Computed values

a free-standing (100) film of 12 cation layers cut from monoclinic (P21/c) HfO2, bare
functional: r²SCAN+rVV10
remark: not checked against measurements
⟨M–O⟩ bond length of 2-coordinated surface O atoms: 1.97 Å
average Bader charge on surface O atoms bonded to 2 cations: -1.22 e
⟨M–O⟩ bond length of 4-coordinated surface O atoms: 2.23 Å
average Bader charge on surface O atoms bonded to 4 cations: -1.38 e

free-standing (011) slab of monoclinic (P21/c) Hf0.5Zr0.5O2 with 8 cation layers, Hf and Zr in alternate planes, bare
functional: r²SCAN+rVV10
remark: not checked against measurements
⟨M–O⟩ bond length of 2-coordinated surface O atoms: 1.98 Å
average Bader charge on surface O atoms bonded to 2 cations: -1.21 e
⟨M–O⟩ bond length of 3-coordinated surface O atoms: 2.12 Å
average Bader charge on surface O atoms bonded to 3 cations: -1.33 e